Crystal  Symmetry  System  Theory  Remark  Result
Eu$_{2}$CoAl$_{4}$Si$_{2}$  I4/mmm  -  r2SCAN meta-GGA  -  maximum magnetic moment on an individual atom 6.74 Bohr magnetons; volume magnetization μ$_{0M}$ 0.00 T; magnitude of the spin polarization at the Fermi level 0.00 %; magnetic energy difference ΔE = E$_{other}$ − E$_{FM}$ (lowest-energy other order) -9 meV per magnetic atom
BiS$_{2}$  C2/m  Hf atom occupying a Bi lattice site (Hf$_{\mathrm{Bi}}$)  a hydrogen-like model (on r2SCAN+rVV10's band mass)  a hydrogen-like estimate  depth of the donor charge transition level from the CBM 0.00 eV; ionization energy of the deepest defect level, measured from the nearer band edge 0.00 eV
Mg$_{2}$CdZnO$_{4}$  I$\bar{4}$2m  -  QSGW  -  computed E$_{g}$ 5.26 eV
SrMg2Rh  Cmcm  (041) surface  r2SCAN meta-GGA  -  workfunction 3.02 eV